## Nb₄W₃Mo₂ in P3̄m1
HSE06 results
lowest Γ-point phonon frequency excluding acoustic modes (imaginary reported as negative): 112.9 cm⁻¹

## VAu in P4/mmm
PET-OMat-S (machine-learned potential) results
lowest Γ-point phonon frequency excluding acoustic modes (imaginary reported as negative): 141.2 cm⁻¹

## BaCu2S2 in I4/mmm, +0.75% uniaxial strain along [110]
GGA-PBEsol results
lowest Γ-point phonon frequency excluding acoustic modes (imaginary reported as negative): 72.34 cm⁻¹

## Ca₄ZnO₅ in I4
MACE-MPA-0 (machine-learned potential) results
lowest Γ-point phonon frequency excluding acoustic modes (imaginary reported as negative): 92.38 cm⁻¹

## V₂Nb₂Ge₃ in R3̄m
MACE-MPA-0 (machine-learned potential) results
lowest Γ-point phonon frequency excluding acoustic modes (imaginary reported as negative): 49.81 cm⁻¹

## AuNiSn in P6̄2m
MACE-MPA-0 (machine-learned potential) results
lowest Γ-point phonon frequency excluding acoustic modes (imaginary reported as negative): 27.90 cm⁻¹

## MgCu₂GeSe₄ in I4̄
PET-OMAD-S (machine-learned potential) results
lowest Γ-point phonon frequency excluding acoustic modes (imaginary reported as negative): 59.60 cm⁻¹

## MoRu₂RhAl₂ in P4mm
PET-OMat-S (machine-learned potential) results
lowest Γ-point phonon frequency excluding acoustic modes (imaginary reported as negative): 117.3 cm⁻¹